gas-phase ion-pair formation e⁻ + Se(NMe2)(OH) → Se(OH)⁻ + NMe2⁺ (rearranged) + e⁻; ωB97M-V//ωB97X-D3(BJ) (remark: not checked against measurements); thermochemical reaction threshold ΔE(0 K) 6.25 eV